DFT results

When trigonal MnBi$_2$O$_6$ in P$\bar{3}$1m, no. 162 is calculated with PBEsol+DMFT (remark: not the ground state), the maximum long-time d-shell magnetic moment in the paramagnetic phase is 3.098 μB and the largest instantaneous d-shell magnetic moment is 3.324 μB.